First-principles data

We ran GAM on Ir4PtCu (space group Amm2) and found that its volume is 14.3 Å³/atom.
When a (010) slab of AuBiCaSe3 (space group P21/m) (thickness t = 8.1 Å) is calculated with DFT (PBEsol), the ionization potential is 5.02 eV.
We ran hybrid DFT (HSE06) on PdRhYZn (space group F-43m) and found that its calculated band gap is 0.00 eV.
We ran r2SCAN+SOC on BiCuPtS3 (space group P212121) and found that its calculated widest gap near the Fermi level is 0.470 eV and its calculated gap between filled and empty levels is 0.470 eV.
We ran DFT (r2SCAN) on I substituting for S (I_S) in KNaS (space group Pnma) (1 of 8 replaced) and found that its substitution energy is 2.06 eV.
When Al3GaIn3P7 (space group R3m) is calculated with SOGGA, the calculated widest gap near the Fermi level is 0.962 eV and the calculated gap between filled and empty levels is 0.962 eV.
We ran DFT (PBEsol) on the (100) surface of NaLiTe (space group P4/nmm) (9.0 Å film) and found that its calculated band gap is 1.99 eV.
When Zr substituting for Cu (Zr_Cu) in 2H delafossite AlCuO2 (1 of 8 replaced) is calculated with DFT (PBEsol), the net spin moment of the cell is 1.049 μB and the largest spin moment on one atom is 0.212 μB.
When CrS6Sb2 (space group C2/m) is calculated with OFR2, the density of states within about 0.2 eV of the Fermi level is 0.339 states/eV per atom, the spin polarisation near the Fermi level is -25.90 % and the largest spin moment on one atom is 2.736 μB.
We ran DFT (PBEsol) on a neutral Np-on-Na antisite (site 2 of 3) in Na5NpO6 (space group C2/m) (36-atom cell, from the pure elements) and found that its formation energy is -3.77 eV.
We ran hybrid DFT (HSE06) on a (001) slab of CO2Ti6 (space group Pnnm) (thickness t = 13.3 Å) and found that its density of states within about 0.2 eV of the Fermi level is 0.422 states/eV per atom.
When a (100) slab of FeTi4 (space group I4/m) (thickness t = 10.6 Å) is calculated with HISS, the work function is 3.81 eV.